Computed values

compound; symmetry; theory; result
KrCl₂; P4₂/mnm; G0W0+BSE; "electron–hole binding energy of the lowest direct excitonic state 4.549 eV; refractive index at λ = 589 nm from the Bethe–Salpeter equation 1.455"
H₆O₂ICl; R3m; HSE06+BSE; "electron–hole binding energy of the lowest direct excitonic state 0.753 eV; lowest optically allowed excitonic transition energy 4.901 eV; refractive index at λ = 589 nm from the Bethe–Salpeter equation 1.799"